## triclinic AgP₂F₁₂ [No. 2], atomically thin sheet, 1L nanosheet
rVV10 results
cleaving energy: 0.2 J/m^2

## monoclinic Mg₂CuInSe₄ [No. 8], neutral indium monovacancy (V_In), 32-atom supercell, elemental reference states
SevenNet-0 (machine-learned potential) results
formation enthalpy: 2.7 eV

## CaPtAl, thin film exposing the (100) face, approximately 7 Å thick, with Si on the outermost Al sites
LDA results
computed band gap E_g: 0.0 eV

## orthorhombic CaMgSe₂ [No. 38]
r2SCAN results
formation energy: -1.8 eV atom⁻¹

## K2CuBr3 [Pnma], Se substituting for Br (site 1 of 3), 1 in 24
PBEsol results
energy of substitution: 2.2 eV

## monoclinic PbSnO₃ [No. 12], (100) surface plane, d_slab = 6.3 Å
LDA results
electron affinity χ: 4.4 eV

## monoclinic SnSi₆C [No. 8], (010) surface plane, d_slab = 5.5 Å
r2SCAN results
average nearest-neighbor distance: 2.144 Å
vertical distance between the film's topmost and bottommost nuclei: 4.946 Å
smallest interatomic separation: 1.797 Å

## HfRuRhIn [F-43m], neutral Rh-on-Hf antisite, 32-atom cell
PBEsol results
remark: doubtful: the average over energy may be far from the value at the Fermi level itself, and can even change the other way
density of states N(E) averaged over approximately E_F ± 0.4 eV: 0.347 states/eV per atom